SiOCH, modeled as methylated amorphous SiO2 with 2.8 Si-CH3 and 1.4 OH per nm², SiH2I2 adsorbed, 1.45 nm² surface unit cell
functional: rev-vdW-DF2//r2SCAN+rVV10
remark: not checked against measurements; one patch of a glass that a learned potential made; the slab may have a lower form
adsorption energy of the intact molecule, negative when bound: -0.56 eV